Computed values

According to r2SCAN+D4, GaAlI2Br2 (space group Fmm2) has a mass density of 3.76 g/cm³ and a ΔE vs. competing phases of 27 meV per atom.
At the HSE06 level, Ca2P2O7 (dicalcium diphosphate) (space group C2/m, monoclinic) (remark: without LO-TO splitting) shows a highest optical phonon frequency at Γ of 1120 cm⁻¹.
At the r2SCAN level, Li3BiBr3Cl3 (space group P31m, trigonal) shows a high-frequency dielectric constant ε_∞ of 3.23, a lowest optical phonon frequency at Γ of 46 cm⁻¹, a maximum phonon frequency ω_max at Γ (with NAC) of 382 cm⁻¹ and an average frequency of the IR-active modes of 129 cm⁻¹.
At the rev-vdW-DF2 level, Sn2TeI2 (space group R-3m, rhombohedral) shows a volume of 37.5 Å3/atom.